DFT results

## Zr<sub>2</sub>P<sub>3</sub>S [P4mm, No. 99], wavelength: 633, thickness: 10
r2SCAN+rVV10 results
smallest eigenvalue of the plasma frequency tensor: 1.11 eV
median-to-maximum ratio of the plasma frequencies along the three principal axes: 1
R(633 nm): 52 %
plasmonic quality factor −ε<sub>1</sub>/ε<sub>2</sub> at 633 nm: 0.00
L*: 78
colour coordinate a*: -2

## NbO<sub>4</sub>Cl [Cc, No. 9]
r²SCAN results
high-frequency dielectric constant: 4.28

## tin difluoride (SnF<sub>2</sub>) [C2/c, No. 15]
r²SCAN results
total magnetic moment per atom: 0.00 μ_B/atom

## lanthanum orthoborate (LaBO<sub>3</sub>) [R3m, No. 160]
r²SCAN results
formation energy per atom: -3.26 eV/atom